DFT (PBEsol) predicts that Sc2GeS (No. 166) has an average volume per atom of 18.6 Å³/atom.